Calculated properties

VASP (PBE, half hole) gives H2P–Si(O)–Si–F dimers at +0.5% strain a 2p core-level shift (CLS) of the right-hand silicon atom of 0.92 eV.

DFT (r2SCAN) predicts that CaCeBi2O6 (P-1) has a volume per atom of 17.0 Å³/atom.

DFT (r2SCAN) predicts that monoclinic rubidium orthovanadate (Rb3VO4) (P21/m, monoclinic) has an electron self-trapping energy of 0.76 eV, a self-trapped electron level depth of 1.82 eV and an E_CBM − E_level for an electron self-trapped on vanadium of 1.82 eV.

DFT (r2SCAN) gives Be3(BO3)2 (I-43m) a net spin moment of 0.00 Bohr magnetons per atom.

r2SCAN+rVV10 predicts that orthorhombic ThRu (Cmcm, orthorhombic) has a volume per atom of 22.0 Å³/atom.

DFT (r2SCAN) predicts that orthorhombic LiSiBO4 (C2221, orthorhombic) (remark: without LO-TO splitting) has an ω_max(Γ) of 1166 1/cm.

DFT (PBE) predicts that tetragonal titanium dinitride (TiN2) (I4/mcm, tetragonal) has a ΔEf of -0.73 eV/atom.

DFT (PBE) gives a (001)-oriented surface of cuprostibite (dicopper antimonide) a WF of 4.43 eV.

DFT (PBE) predicts that a (0001)-oriented surface of trigonal Pt2In3 (P-3m1, trigonal) has a surface energy σ of 0.84 J/m².

DFT (r2SCAN) gives Sc2Hf (C2/m) (remark: the magnetic order is undecided) a net spin moment of 0.20 Bohr magnetons per atom.

DFT (r2SCAN) predicts that tetragonal Li4O(OH)2 (I4/mmm, tetragonal) has a ΔEf of -1.74 eV/atom.

DFT (r2SCAN) predicts that Cs2CaI4 (I4/mmm) has an ε_elec from r2SCAN of 3.01.

DFT (r2SCAN) gives orthorhombic NaVO2(OH)2 (Pbcn, orthorhombic) an ε_elec from r2SCAN of 2.69.

hybrid DFT (HSE06) predicts that monoclinic strontium selenite (SrSeO3) (P21/m, monoclinic) has a calculated band gap Eg of 4.96 eV.

the study of a defect (r2SCAN+rVV10, against HSE06's band edges) predicts that a phosphorus atom occupying a sulfur lattice site in rhombohedral sodium yttrium sulfide (NaYS2) (R-3m, rhombohedral) has a ΔHf of the defect at EF = E_VBM + Eg/2 in its most favorable growth limit of 1.24 eV, an acceptor-related emission peak energy of 1.45 eV and a classical energy barrier to non-radiative capture at the defect of 1.07 eV.

r2SCAN+rVV10 predicts that a (001)-oriented surface of tetragonal ZrAsS (P4/nmm, tetragonal) has a WF of 4.46 eV.

RPBE gives a (20-21)-oriented surface of hexagonal TmRh6P4 (P-6, hexagonal) a CH3 adsorption energy using the revised PBE functional of Hammer, Hansen and Nørskov of 0.47 eV, a C adsorption energy (RPBE) of 2.54 eV and a difference in adsorption energy (C minus CH3) calculated with the RPBE functional of 2.08 eV.

DFT (r2SCAN) gives tetragonal La2Rh2Ga (P4/mbm, tetragonal) a ΔEf of -0.75 eV/atom.

r2SCAN+rVV10 predicts that cubic Zr2ReCu (Fm-3m, cubic) has a ρ of 10.25 g/cm³, an energy above the convex hull of competing phases of 33 meV atom⁻¹, a cohesive energy of 6.25 eV/atom and a total DOS at the Fermi energy of 0.69 per eV per atom.

Our DFT code (LDA) gives ⅓ CH3 + ⅓ Cl + ⅓ SiH3 on Si(111) at −1% strain (remark: counted from the hydrogen-terminated face) a Δ(surface stress) of -0.125 N/m.

DFT (r2SCAN) gives a hydrogen interstitial defect in CaCu5-type GdCu5 a H binding energy (one added atom) of 0.13 eV, a V(host + one H atom) − V(host) of 1.9 Å3 and a change in total magnetic moment of the cell on adding one H atom of -0.01 μB.

r2SCAN+rVV10 predicts that a (100)-oriented surface of monoclinic CsCuH2S2 (P21/c, monoclinic) (remark: perhaps lowered by a distortion) has a surface energy σ of 0.17 J/m².

DFT (r2SCAN) predicts that Zn3(PO4)2 (P-1) has a ΔEf of -2.12 eV/atom. In experiments on Zn3(PO4)2 (phase not stated), the formation enthalpy is -2892 kJ/mol (298 K).

DFT (r2SCAN) predicts that LaCo2GeSi (I4mm) has a site magnetic moment (max.) of 0.92 μB, a μ_0M_s of 0.00 T, a spin polarization ratio at the Fermi energy (absolute value) of 0.0 % and an E(lowest non-FM order) − E(FM) of -16 meV per magnetic atom.